Task: estimate the DFT-PBEsol result for a neutral Si-site vacancy (V_Si) in PuSi2 (P6/mmm) (36-atom simulation cell) (remark: not the ground state).
Answer: density of states within about 0.4 eV of the Fermi level 2.047 states/eV per atom, spin polarisation near the Fermi level 74.36 % and largest spin moment on one atom 4.779 μB